Crystal  Symmetry  Case  experiment  Theory  Remark  Result
monoclinic mercury zinc selenide HgZn3Se4  No. 8  aluminum on the mercury site (site 2 of 2), 16.7% Al doping  -  r2SCAN meta-GGA  -  lattice constant a 13.57 Å; lattice constant b 4.076 Å; lattice constant c 14.22 Å; mean distance from the doped site to its 4 nearest neighbours 2.408 Å; change in volume per atom -0.236 %
orthorhombic strontium palladium phosphide Sr2Pd3P3  No. 71  yttrium on the strontium site (next to 6 P and 8 Pd), 1-in-8 replacement  -  r2SCAN meta-GGA  -  lattice constant a 4.188 Å; lattice constant b 4.206 Å; lattice constant c 34.33 Å; mean distance from the doped site to its 14 nearest neighbours 3.188 Å; change in volume per atom -1.230 %
orthorhombic Al2B3As3Sb2(010) surface  No. 44  slab thickness = 7.5 Å  -  HSE06 hybrid DFT  doubtful: it includes the strain energy of another functional's geometry  surface energy 0.86 J/m²
hexagonal Y-Ga-Sn compound Y6GaSn2  No. 189  neutral gallium on the tin site, 27-atom host supercell, chemical potentials taken from the elemental phases  -  SevenNet-0 (machine-learned potential)  -  defect formation energy 0.75 eV
Nb6MnAl  Pm-3  neutral Mn vacancy, 32-atom cell  -  GGA-PBEsol  -  density of states within about 0.4 eV of the Fermi level 0.928 states/eV per atom
hexagonal YH3O3(0001) surface  -  slab thickness = 7.0 Å  -  SCAN  -  calculated smallest direct gap 4.712 eV
hexagonal gallium aluminum antimonide Ga2AlSb3  No. 186  -  -  GGA-PBEsol  -  volume 28.7 Å³ per atom
cubic francium iridium fluoride Fr3IrF6  No. 225  neutral iridium interstitial, periodic cell with 30 atoms  -  r2SCAN meta-GGA  -  net spin moment of the cell 1 μB
rhombohedral La-Ag-Zn compound LaAg2Zn(11-20) surface  No. 166  slab thickness = 9.1 Å  -  GGA-PBEsol  -  density of states within about 0.2 eV of the Fermi level 0.765 states/eV per atom
InAl3P2As2  P-4m2  neutral Al vacancy (next to 4 P), 32-atom cell  -  GGA-PBEsol  doubtful  net spin moment of the cell 0.182 μB; largest spin moment on one atom 0.025 μB
MgGeO3  P21/m  -  MgGeO3 (phase not stated): formation enthalpy -1208.3 kJ/mol (298 K)  r²SCAN+rVV10  doubtful: it includes the strain energy of another functional's geometry  energy of formation -2.38 eV per atom
phi-In2Ag  -  ruthenium on the indium site, 6.25% Ru doping  -  GGA-PBEsol  -  density of states within about 0.4 eV of the Fermi level 0.436 states/eV per atom
trigonal molybdenum phosphide MoP  No. 156  aluminum on the molybdenum site, 1-in-18 replacement  -  PET-MAD-S 1.6 (machine-learned potential)  -  substitution energy 1.89 eV
tetragonal Ag-Cu compound Ag2Cu5(100) surface  No. 139  slab thickness = 5.5 Å  -  GGA-PBEsol  -  surface energy 1.55 J/m²
orthorhombic V-Rh compound VRh(100) surface  No. 65  slab thickness = 17.3 Å  -  HISS  doubtful: it includes the strain energy of another functional's geometry  surface energy 3.33 J/m²
cubic Ba4LiB3N6  No. 229  -  density 4.564 g/cm³ (cubic, X-ray density), a = 7.88 Å (cubic)  HSE06 hybrid DFT  -  density 4.633 g/cm³; mean distance to the nearest neighbour 1.860 Å; lattice constant a 7.842 Å; mean distance from Ba to its 6 nearest neighbours 2.840 Å
monoclinic ruthenium silicide Ru2Si(001) surface  No. 12  slab thickness = 5.4 Å  -  HSE12s  -  work function 4.45 eV
CaAuAl  P-62m  -  -  HSE06 hybrid DFT  doubtful: it includes the strain energy of another functional's geometry  energy of formation -0.63 eV per atom
alpha-SrSiO3  C2/c  Sb substituting for Si (site 2 of 2), 1 in 6  -  DD-RSH-CAM  doubtful  calculated widest gap near the Fermi level 4.659 eV
Hf2N  Pnnm  (010) surface, 5.4 Å film  -  r²SCAN+D3(BJ)+SOC  -  work function 3.73 eV
monoclinic niobium vanadium oxide NbV3O10  No. 6  -  -  SOGGA  -  mean electron mass 2.81 electron masses
orthorhombic lanthanum nickel silicide La3Ni2Si3(110) surface  No. 63  slab thickness = 7.6 Å  -  DFT-LDA  -  work function 3.30 eV
hexagonal Y4As3Te  No. 194  neutral arsenic vacancy defect (site 2 of 2), 48-atom host supercell, chemical potentials taken from the elemental phases  -  GGA-PBEsol  -  defect formation energy 3.90 eV
tetragonal titanium tantalum niobium nitride TiTaNb2N4(110) surface  No. 99  slab thickness = 4.3 Å  -  r²SCAN+D3(BJ)-ATM  -  calculated band gap 0.00 eV
hexagonal scandium selenide ScSe  No. 187  -  -  rMS-RPBEl  doubtful: it includes the strain energy of another functional's geometry  energy of formation -1.49 eV per atom
monoclinic molybdenum palladium selenide MoPdSe4  No. 14  -  -  GGA-PBEsol  doubtful: the cell and its end members may not have kept one structure  energy of mixing from PdSe2 and MoSe2 in the Pa-3 structure -93.37 meV/atom
tetragonal hafnium chromium nitride Hf3Cr2N5(110) surface  No. 139  slab thickness = 8.8 Å  -  GGA-PBEsol  -  net moment 0.61 μB per atom
tetragonal La4Si2Sb  No. 122  germanium on the silicon site, 1-in-8 replacement  -  HSE06 hybrid DFT  -  substitution energy -0.44 eV
rhombohedral yttrium scandium gallium nitride Y6ScGaN8  No. 166  neutral lithium interstitial, periodic cell with 48 atoms  -  HSE06 hybrid DFT  -  calculated widest gap near the Fermi level 1.278 eV; calculated gap between filled and empty levels 0.000 eV
CdIn4Sb4S  R3m  -  -  GGA-PBEsol  -  lowest optical phonon at the zone centre (negative if imaginary) 23.79 cm⁻¹
rhombohedral Sc2GeSe  No. 166  neutral selenium vacancy defect, periodic cell with 28 atoms  -  GGA-PBEsol  -  density of states within about 0.4 eV of the Fermi level 0.407 states/eV per atom
orthorhombic Sc-Ru-Co compound Sc4Ru3Co  No. 69  -  -  SOGGA  -  calculated band gap 0.00 eV